First-principles data

We ran PBEsol on a single W adatom on Cu(100) with Cr in a quarter of its top layer (remark: the adatom is metastable, as it's lower once it enters or rearranges the surface; functionals disagree on its spin; the added element's arrangement is assumed) and found that its energy change on exchange with a surface atom is -0.429 eV.